1. reaction Al(hfac)* → Al* + hfac* on Ru(0001), hfac: hexafluoroacetylacetonate: optB88-vdW//rev-vdW-DF2 (remark: the same calculation in rev-vdW-DF2 missed its lab check) Ea from the adsorbed reactant 1.45 eV
2. SiHOC(CH3)(CHC(CH3)(O))(ads) → SiOC(CH3)(CHC(CH3)(O))(ads) + H(ads) on Mo(111): RPBE//rev-vdW-DF2 (remark: the barrier may be far too high, as the path may not begin at the reactant's lowest pose) Ea from the adsorbed reactant 0.33 eV